According to PET-OMat-S (machine-learned potential), Mg₄PdSn [I422, no. 97] (remark: without LO-TO splitting) has a highest Γ-point phonon frequency of 252 cm^-1.
At the r2SCAN meta-GGA level, NbMo₄ [P-1, no. 2] shows a N(E) within ~0.4 eV of E_F of 0.495 states/eV per atom and a highest Gamma-point phonon wavenumber of the calculated cell of 269.6 cm^-1.
At the PET-MAD-S 1.6 (machine-learned potential) level, InNbO4 [P2/c] (+3% shear strain between [100] and [010]) shows a minimum optical phonon frequency ω_min at the Γ point (imaginary modes negative) of 114.7 cm^-1.
At the PET-OMAD-S (machine-learned potential) level, ZrGeO₄ [I4₁/a, no. 88] (biaxial ε_∥ = -0.8%, (100) plane) shows a ΔE vs. the undeformed cell of 1.504 meV/atom and a mean in-plane normal stress in the tension-positive convention of -2.948 GPa.
At the r2SCAN meta-GGA level, Mg2BN2Cl [C2/c] (on the lattice of Mg2BN2Br) (remark: without LO-TO splitting) shows a highest Γ-point phonon frequency of 1730 cm^-1.
At the HSE03 level, BaPt2Li4 [I4/mmm] shows a volume of 18 A^3/atom.
At the GFN1-xTB (tight binding) level, SnGe₁₂Si₃ [P3m1, no. 156] (biaxial ε_∥ = +1.5%, (0001) plane) shows a volume of 25 A^3/atom.
At the DFT-LDA level, RbFeSe2 [I-4m2] (remark: not the ground state; doubtful) shows a volume of 23 A^3/atom.